- ZrTiS6 (space group Pm): r2SCAN+rVV10 and r2SCAN piezoelectric stress coefficient e33 maximized over crystal orientation 0.09 C m⁻², maximum longitudinal piezoelectric coefficient d33* 1.6 pC/N, maximum shear piezoelectric coefficient d 2.3 pC/N, absolute value of the hydrostatic piezoelectric charge coefficient 1.3 pC/N, highest longitudinal piezoelectric coefficient g 29.0 mV m/N, largest squared electromechanical coupling coefficient for thickness vibration 0.2 %